Calculated properties

With DFT-HSE06, we obtain for KCe$_2$CuS$_4$ in #63 a calculated bandgap energy of 2.05 eV.